First-principles data

We ran HSE on hafnium titanium zirconium nitride (HfTiZr2N) in Pmmm and found that its density of states within about 0.4 eV of the Fermi level is 0.688 states/eV per atom, its highest zone-centre vibration of the computed cell is 556.7 cm⁻¹ and its energy of mixing from Hf2Zr2N and Ti2Zr2N in the P4/mmm structure is -4.648 meV/atom. We ran rev-vdW-DF2 on the Mg-Rh-Al compound Mg2RhAl3 in R-3m and found that its density of states within about 0.4 eV of the Fermi level is 0.348 states/eV per atom. We ran optB88-vdW on In3AlN2SbP in Cm and found that its density of states within about 0.4 eV of the Fermi level is 0.118 states/eV per atom. We ran r²SCAN-L on magnesium indium oxide (MgIn5O8) in F-43m and found that its density of states within about 0.4 eV of the Fermi level is 0.081 states/eV per atom. We ran rSCAN on the Mg-La-Cu compound Mg3La2Cu in Pmm2 and found that its density of states within about 0.4 eV of the Fermi level is 0.801 states/eV per atom. We ran LDA on calcium iridium indium nitride (Ca2IrInN) in P4/mmm and found that its density of states within about 0.4 eV of the Fermi level is 0.455 states/eV per atom. We ran MS2 on AlB2-type manganese diboride in P6/mmm (under uniaxial strain of +1.5% in the [1-100] direction) and found that its density of states within about 0.4 eV of the Fermi level is 0.177 states/eV per atom and its largest spin moment on one atom is 2.824 μB. As measured, unstrained MnB2 (P6/mmm) has an ordered moment of 2.6 μB (for Mn, 77 K). When lanthanum zinc aluminum germanide (LaZnAl2Ge) in Fmm2 is calculated with GGA-PBEsol, the density of states within about 0.4 eV of the Fermi level is 0.456 states/eV per atom and the highest zone-centre vibration of the computed cell is 311.1 cm⁻¹. When BaSr2ZrAl2O9 in P-3m1 (+1% (0001) biaxial strain) is calculated with MS1, the density of states within about 0.4 eV of the Fermi level is 0.600 states/eV per atom. When lanthanum trialuminide in R-3m is calculated with HSE, the density of states within about 0.4 eV of the Fermi level is 0.298 states/eV per atom. We ran LDA on the Ti-Cr-Ru-Ir compound TiCrRu4Ir2 in Cmmm and found that its density of states within about 0.4 eV of the Fermi level is 0.998 states/eV per atom. We ran r²SCAN-L on germanium diphosphide in Pa-3 and found that its density of states within about 0.4 eV of the Fermi level is 0.255 states/eV per atom. When NbW2Mo9 in Immm is calculated with HISS, the density of states within about 0.4 eV of the Fermi level is 0.387 states/eV per atom. We ran r²SCAN on the Nb-Ni compound Nb2Ni in Fmmm and found that its density of states within about 0.4 eV of the Fermi level is 0.834 states/eV per atom and its highest zone-centre vibration of the computed cell is 257.8 cm⁻¹. We ran GGA-PBEsol on LaY3GePTe2 in Pm and found that its density of states within about 0.4 eV of the Fermi level is 0.292 states/eV per atom, its highest zone-centre vibration of the computed cell is 270.9 cm⁻¹ and its energy of mixing from La4GePTe2 and Y4GePTe2 in the P2/m structure is 5.099 meV/atom. We ran r²SCAN on the Co-Ru-Pd-Al compound CoRuPd4Al6 in I4/mmm and found that its density of states within about 0.4 eV of the Fermi level is 0.301 states/eV per atom and its highest zone-centre vibration of the computed cell is 373.7 cm⁻¹.